lithium orthoantimonate (space group P2/c, monoclinic) | DFT-r2SCAN | formation energy from the elements: -2.02 eV/atom
NaAlSiO4 (space group Pca21) | DFT-r2SCAN | formation energy from the elements: -2.96 eV/atom [experimental value: NaAlSiO4 (nepheline, P63): formation enthalpy -2090.4 kJ/mol (298 K)]
NaCaGa2Sn2 (space group P6_3/mmc, hexagonal) | DFT-r2SCAN | formation energy from the elements: -0.40 eV/atom
Tl2SbAsO6 (space group P-31c, trigonal) | r2SCAN+rVV10 | formation energy from the elements: -1.34 eV/atom
CaAgSi2 (space group Cmcm, orthorhombic) | DFT-r2SCAN | formation energy from the elements: -0.35 eV/atom
AuPS4 (space group P-1, triclinic) | r2SCAN+rVV10 | formation energy from the elements: -0.18 eV/atom
lithium zinc phosphide (space group P6_3mc, hexagonal) | r2SCAN+rVV10 | formation energy from the elements: -0.61 eV/atom
Ca2FeO3Br (space group P4/nmm, tetragonal) | r2SCAN+U | formation energy from the elements: -2.54 eV/atom
CsVCl2F (space group C2/m, monoclinic) | r2SCAN+rVV10 | formation energy from the elements: -2.41 eV/atom
Rh2Si (space group P-62m, hexagonal) | DFT-r2SCAN | formation energy from the elements: -0.68 eV/atom
NdPtAl2Si (space group I4mm, tetragonal) | DFT-PBE | formation energy from the elements: -0.94 eV/atom
EuYF5 (space group P4/nbm, tetragonal) | DFT-r2SCAN | formation energy from the elements: -4.31 eV/atom
Cs3NiO2(O2) (space group P-1, triclinic) | r2SCAN+U | formation energy from the elements: -1.19 eV/atom
Ti6MoIr (space group Pmmn) | DFT-r2SCAN | formation energy from the elements: -0.36 eV/atom
B7O9F3 (space group C2) | DFT-PBE | formation energy from the elements: -2.47 eV/atom
NaB2F7 (space group R-3) | DFT-r2SCAN | formation energy from the elements: -3.09 eV/atom
ScTaN2 (space group P6_3/mmc, hexagonal) | DFT-r2SCAN | formation energy from the elements: -1.59 eV/atom
Rb2PdICl5 (space group I4mm, tetragonal) | r2SCAN+rVV10 | formation energy from the elements: -1.37 eV/atom
Mg2ThTe4 (space group I422, tetragonal) | r2SCAN+rVV10 | formation energy from the elements: -1.02 eV/atom
CaLu2O4 (space group Cmcm, orthorhombic) | DFT-r2SCAN | formation energy from the elements: -3.63 eV/atom
SmSF (space group P4/nmm) | DFT-PBE | formation energy from the elements: -3.00 eV/atom
Tm3Pd3AlGe2 (space group P-62m) | DFT-PBE | formation energy from the elements: -0.96 eV/atom
FeRhO3 (space group P6_3/mmc, hexagonal) | r2SCAN+U | formation energy from the elements: -1.33 eV/atom
kesterite CZGeSe | DFT-r2SCAN | formation energy from the elements: -0.44 eV/atom